Relaxed structures from a DFT study of these cases:
- interstitial Cl in Hf (P63/mmc)
- a neutral Hf vacancy in Hf (P63/mmc)
- Cl trapped at a vacancy in Hf (P63/mmc)
- Cl migration by the interstitial mechanism in Hf (P63/mmc)

They can include metastable forms, forms that only their symmetry keeps from distorting, and reference structures, such as a clean host or a free molecule. Many lattices were held, and may come from another functional. Learned potentials proposed many of the starting structures, and made any amorphous part.

A supercell (1 Cl and 96 Hf atoms), relaxed in r2SCAN:
97
Lattice="12.7731 0 0 -6.3866 11.0618 0 0 0 15.106" pbc="T T T"
Hf 3.193 1.98 1.105
Hf -4.908 10.072 1.105
Hf -1.482 10.073 1.104
Hf -0.015 1.852 1.247
Hf 6.399 1.851 1.246
Hf 1.601 4.632 1.239
Hf 4.781 4.632 1.24
Hf -3.194 7.36 1.245
Hf 0.02 7.369 1.239
Hf 3.19 7.376 1.244
Hf 6.362 7.371 1.24
Hf 1.611 10.126 1.239
Hf 4.772 10.125 1.239
Hf 9.577 1.846 1.257
Hf -1.6 4.61 1.257
Hf 7.981 4.61 1.258
Cl 3.193 0 2.517
Hf 8.001 0.937 3.796
Hf 11.162 0.936 3.796
Hf -0.02 3.693 3.796
Hf 3.194 3.702 3.789
Hf 6.411 3.691 3.795
Hf 9.583 3.686 3.791
Hf -1.601 6.43 3.796
Hf 7.992 6.43 3.795
Hf 1.601 6.452 3.778
Hf 4.792 6.451 3.777
Hf 0.015 9.209 3.788
Hf 3.196 9.215 3.778
Hf 6.374 9.211 3.789
Hf 1.481 0.989 3.931
Hf 4.908 0.989 3.928
Hf -3.192 9.083 3.928
Hf 9.578 1.84 6.316
Hf -0.05 1.873 6.346
Hf 3.191 1.874 6.304
Hf 6.434 1.871 6.348
Hf -1.595 4.613 6.316
Hf 1.592 4.61 6.298
Hf 4.791 4.609 6.296
Hf 7.977 4.613 6.315
Hf -3.193 7.32 6.348
Hf -0.003 7.374 6.297
Hf 3.192 7.376 6.285
Hf 6.387 7.374 6.296
Hf -4.817 10.127 6.304
Hf -1.574 10.127 6.303
Hf 1.595 10.143 6.297
Hf 4.787 10.144 6.298
Hf 1.601 0.92 8.836
Hf 4.788 0.919 8.836
Hf 7.993 0.917 8.83
Hf 11.171 0.919 8.83
Hf 0 3.694 8.83
Hf 3.195 3.685 8.818
Hf 6.388 3.695 8.83
Hf 9.58 3.687 8.813
Hf -1.587 6.447 8.83
Hf 7.977 6.447 8.83
Hf 1.604 6.456 8.808
Hf 4.786 6.455 8.807
Hf -3.192 9.222 8.835
Hf -0.001 9.219 8.816
Hf 3.194 9.211 8.808
Hf 6.39 9.218 8.818
Hf 0.001 1.844 11.325
Hf 3.191 1.841 11.306
Hf 6.383 1.845 11.323
Hf 9.579 1.852 11.333
Hf -1.604 4.606 11.333
Hf 1.587 4.615 11.311
Hf 4.795 4.615 11.311
Hf 7.987 4.607 11.335
Hf -3.196 7.377 11.323
Hf 0 7.368 11.311
Hf 3.193 7.375 11.328
Hf 6.384 7.367 11.311
Hf -4.788 10.143 11.306
Hf -1.6 10.142 11.306
Hf 1.602 10.144 11.311
Hf 4.78 10.146 11.311
Hf 1.573 0.935 13.838
Hf 4.817 0.934 13.837
Hf 7.985 0.919 13.843
Hf 11.178 0.919 13.844
Hf 0.003 3.688 13.844
Hf 3.193 3.743 13.793
Hf 6.385 3.688 13.845
Hf 1.594 6.449 13.825
Hf 4.796 6.449 13.826
Hf -1.593 6.453 13.843
Hf 7.982 6.454 13.845
Hf -3.191 9.188 13.837
Hf 0.05 9.189 13.794
Hf 3.195 9.222 13.825
Hf 6.338 9.191 13.793
Hf 9.581 3.687 13.856

A supercell (1 Cl and 95 Hf atoms), relaxed in r2SCAN:
96
Lattice="12.7731 0 0 -6.3866 11.0618 0 0 0 15.106" pbc="T T T"
Hf 3.322 1.829 1.131
Hf 1.646 4.727 1.132
Hf 6.416 1.832 1.239
Hf -1.644 4.624 1.232
Hf 4.775 4.603 1.247
Hf 0.008 7.383 1.235
Hf 3.194 7.407 1.239
Hf -4.798 10.096 1.228
Hf -1.584 10.143 1.236
Hf 1.626 10.157 1.248
Hf 9.604 1.89 1.263
Hf 7.986 4.608 1.261
Hf -3.197 7.374 1.256
Hf 6.384 7.384 1.262
Hf 4.843 10.14 1.264
Cl 1.187 2.526 2.243
Hf 4.78 0.919 3.772
Hf 7.987 0.927 3.774
Hf 11.145 0.905 3.808
Hf 3.148 3.66 3.793
Hf 6.352 3.683 3.784
Hf 9.56 3.691 3.806
Hf 1.591 6.44 3.771
Hf 4.772 6.421 3.783
Hf 7.962 6.437 3.789
Hf -1.629 6.454 3.791
Hf -3.205 9.184 3.79
Hf 0.006 9.217 3.763
Hf 3.204 9.214 3.772
Hf 6.386 9.199 3.804
Hf 1.594 0.766 3.923
Hf -0.135 3.759 3.922
Hf -0.021 1.834 6.277
Hf 3.194 1.828 6.283
Hf 6.382 1.833 6.293
Hf 9.577 1.84 6.31
Hf -1.65 4.634 6.348
Hf 1.58 4.62 6.285
Hf 4.768 4.599 6.287
Hf 7.95 4.599 6.304
Hf -3.212 7.365 6.312
Hf -0.017 7.375 6.283
Hf 3.179 7.379 6.291
Hf 6.359 7.356 6.304
Hf -4.795 10.082 6.349
Hf -1.605 10.128 6.282
Hf 1.587 10.136 6.278
Hf 4.786 10.143 6.308
Hf 1.583 0.929 8.843
Hf 4.786 0.914 8.809
Hf 7.988 0.913 8.814
Hf 11.195 0.93 8.834
Hf -0.002 3.668 8.843
Hf 3.192 3.684 8.813
Hf 6.378 3.683 8.816
Hf 9.559 3.688 8.828
Hf 4.783 6.445 8.816
Hf 7.979 6.45 8.818
Hf -1.594 6.462 8.829
Hf 1.59 6.452 8.81
Hf -3.179 9.212 8.83
Hf 0.009 9.221 8.799
Hf 3.192 9.223 8.812
Hf 6.378 9.2 8.828
Hf 3.193 1.841 11.303
Hf 9.604 1.838 11.334
Hf 6.405 1.852 11.318
Hf -1.58 4.612 11.325
Hf 1.591 4.612 11.303
Hf 4.794 4.613 11.319
Hf 7.981 4.614 11.333
Hf -3.203 7.37 11.336
Hf -0.005 7.394 11.314
Hf 3.208 7.388 11.317
Hf 6.387 7.375 11.334
Hf -1.582 10.13 11.314
Hf 1.596 10.14 11.331
Hf -4.78 10.153 11.324
Hf 4.796 10.166 11.334
Hf 0.006 1.849 11.419
Hf 4.848 0.902 13.797
Hf 8.023 0.933 13.839
Hf 0.003 3.716 13.85
Hf 3.214 3.7 13.8
Hf 6.392 3.692 13.849
Hf 9.594 3.694 13.828
Hf -1.586 6.463 13.839
Hf 1.61 6.507 13.797
Hf 4.799 6.453 13.85
Hf -3.172 9.217 13.838
Hf 0.022 9.227 13.84
Hf 3.227 9.242 13.839
Hf 6.401 9.226 13.829
Hf 1.627 0.907 13.85
Hf 11.208 0.937 13.886
Hf 7.981 6.452 13.861

A supercell (1 Cl and 95 Hf atoms), relaxed in r2SCAN:
96
Lattice="12.7731 0 0 -6.3866 11.0618 0 0 0 15.106" pbc="T T T"
Hf 3.242 1.849 1.259
Hf 6.383 1.839 1.258
Hf 9.52 1.849 1.258
Cl 0.008 2.721 1.254
Hf -1.714 4.631 1.258
Hf 1.711 4.639 1.257
Hf 4.811 4.607 1.258
Hf 7.954 4.609 1.258
Hf -0.002 7.328 1.258
Hf -3.2 7.388 1.258
Hf 3.195 7.392 1.258
Hf 6.384 7.408 1.258
Hf -4.81 10.124 1.258
Hf -1.601 10.14 1.258
Hf 1.598 10.141 1.258
Hf 4.812 10.125 1.258
Hf 1.625 0.904 3.775
Hf 4.799 0.919 3.781
Hf 7.976 0.92 3.782
Hf 11.151 0.907 3.772
Hf 0.003 3.738 3.836
Hf 3.209 3.694 3.803
Hf 6.388 3.688 3.786
Hf 9.566 3.694 3.804
Hf -1.61 6.437 3.782
Hf 1.615 6.438 3.783
Hf 4.799 6.456 3.768
Hf 7.977 6.455 3.768
Hf -3.2 9.219 3.775
Hf 0.004 9.197 3.76
Hf 3.208 9.221 3.775
Hf 6.388 9.244 3.793
Hf -0.004 1.841 6.217
Hf 3.188 1.835 6.294
Hf 6.384 1.848 6.298
Hf 9.58 1.834 6.295
Hf -1.596 4.608 6.303
Hf 1.591 4.608 6.305
Hf 4.793 4.618 6.297
Hf 7.974 4.619 6.297
Hf -3.202 7.376 6.294
Hf -0.003 7.375 6.289
Hf 3.195 7.378 6.293
Hf 6.384 7.38 6.29
Hf -4.786 10.149 6.299
Hf -1.588 10.131 6.285
Hf 1.584 10.132 6.286
Hf 4.782 10.151 6.299
Hf 1.576 0.937 8.811
Hf 4.786 0.911 8.811
Hf 7.987 0.912 8.812
Hf 11.197 0.937 8.811
Hf 0 3.662 8.811
Hf 3.207 3.684 8.811
Hf 6.387 3.688 8.811
Hf 9.566 3.686 8.811
Hf -1.594 6.453 8.811
Hf 1.594 6.455 8.811
Hf 4.789 6.456 8.811
Hf 7.983 6.456 8.811
Hf -3.187 9.222 8.811
Hf 0.001 9.214 8.811
Hf 3.189 9.223 8.811
Hf 6.386 9.212 8.811
Hf 3.187 1.835 11.328
Hf 6.383 1.849 11.324
Hf 9.58 1.835 11.328
Hf -1.597 4.609 11.318
Hf 1.592 4.609 11.317
Hf 4.793 4.619 11.325
Hf 7.974 4.619 11.325
Hf -3.202 7.377 11.329
Hf -0.004 7.376 11.334
Hf 3.195 7.379 11.329
Hf 6.383 7.381 11.332
Hf -4.786 10.15 11.324
Hf -1.588 10.131 11.338
Hf 1.583 10.132 11.337
Hf 4.782 10.152 11.323
Hf -0.003 1.841 11.407
Hf 1.625 0.906 13.849
Hf 4.799 0.919 13.842
Hf 7.976 0.921 13.84
Hf 0.001 3.741 13.785
Hf 3.21 3.694 13.819
Hf 6.388 3.689 13.836
Hf 9.566 3.696 13.818
Hf -1.611 6.437 13.84
Hf 1.615 6.439 13.838
Hf -3.2 9.22 13.847
Hf 3.208 9.222 13.848
Hf 6.388 9.245 13.829
Hf 11.151 0.908 13.851
Hf 4.798 6.456 13.854
Hf 7.976 6.455 13.853
Hf 0.003 9.198 13.863

A supercell (1 Cl and 95 Hf atoms), relaxed in r2SCAN:
96
Lattice="12.7731 0 0 -6.3866 11.0618 0 0 0 15.106" pbc="T T T"
Hf -1.622 4.601 1.235
Hf 1.637 4.605 1.233
Hf 0.004 7.365 1.25
Hf 4.831 10.132 1.245
Hf 6.379 1.846 1.257
Hf 3.218 1.869 1.256
Hf 9.519 1.895 1.252
Hf 4.772 4.616 1.262
Hf 7.979 4.622 1.257
Hf -3.191 7.37 1.256
Hf 3.199 7.385 1.259
Hf 6.374 7.392 1.262
Hf -4.779 10.101 1.257
Hf -1.592 10.138 1.259
Hf 1.614 10.156 1.254
Cl -0.666 1.997 1.675
Hf 1.628 0.894 3.781
Hf 4.794 0.921 3.777
Hf 7.991 0.93 3.778
Hf 0.029 3.697 3.805
Hf 3.175 3.675 3.794
Hf 6.377 3.7 3.78
Hf 9.503 3.732 3.829
Hf -1.591 6.43 3.767
Hf 1.604 6.428 3.774
Hf 4.791 6.444 3.787
Hf 7.964 6.451 3.785
Hf -3.189 9.204 3.781
Hf 0.018 9.208 3.763
Hf 3.222 9.217 3.779
Hf 6.379 9.223 3.801
Hf 11.157 0.853 3.883
Hf 0.015 1.843 6.246
Hf 3.196 1.829 6.298
Hf 6.387 1.847 6.293
Hf 9.578 1.844 6.303
Hf -1.584 4.602 6.286
Hf 1.593 4.612 6.303
Hf 4.784 4.606 6.299
Hf 7.958 4.622 6.313
Hf -3.194 7.363 6.29
Hf 0.001 7.379 6.282
Hf 3.185 7.373 6.296
Hf 6.385 7.372 6.303
Hf -4.785 10.14 6.297
Hf -1.582 10.132 6.28
Hf 1.599 10.138 6.285
Hf 4.786 10.12 6.327
Hf 1.585 0.926 8.818
Hf 4.795 0.911 8.812
Hf 7.989 0.918 8.813
Hf 11.196 0.936 8.821
Hf 0.001 3.666 8.813
Hf 3.203 3.684 8.814
Hf 6.384 3.684 8.818
Hf 9.576 3.695 8.817
Hf -1.588 6.45 8.808
Hf 1.596 6.454 8.816
Hf 4.79 6.453 8.816
Hf 7.984 6.458 8.822
Hf -3.18 9.219 8.809
Hf 0.007 9.215 8.808
Hf 3.19 9.217 8.822
Hf 6.398 9.21 8.823
Hf 3.188 1.835 11.329
Hf 9.586 1.846 11.322
Hf 6.382 1.851 11.328
Hf -1.591 4.612 11.319
Hf 1.595 4.611 11.316
Hf 4.789 4.613 11.331
Hf 7.971 4.618 11.33
Hf -3.196 7.377 11.326
Hf 0.001 7.383 11.33
Hf 3.195 7.38 11.33
Hf 6.383 7.379 11.335
Hf -1.583 10.136 11.332
Hf 1.594 10.139 11.332
Hf -4.78 10.151 11.331
Hf 4.791 10.157 11.325
Hf 0.005 1.844 11.392
Hf 4.791 0.92 13.845
Hf 7.983 0.933 13.836
Hf 11.154 0.928 13.796
Hf 0.007 3.723 13.797
Hf 3.186 3.678 13.829
Hf 9.566 3.703 13.818
Hf -1.597 6.455 13.841
Hf 1.612 6.451 13.843
Hf 7.977 6.46 13.849
Hf -3.186 9.219 13.844
Hf 3.217 9.222 13.847
Hf 6.392 9.239 13.836
Hf 1.606 0.918 13.863
Hf 6.383 3.695 13.854
Hf 4.798 6.45 13.853
Hf 0.015 9.219 13.851
